r²SCAN with HSE06's shift run on SnSeS glass (atomic ratio Sn:Se:S = 8:81:11) (remark: a learned potential made the glass) finished: n at 1550 nm = 2.614
r²SCAN with HSE06's shift run on GaGeTeSe glass (atomic ratio Ga:Ge:Te:Se = 11:19:58:12) (remark: a learned potential made the glass) finished: n at 1550 nm = 3.995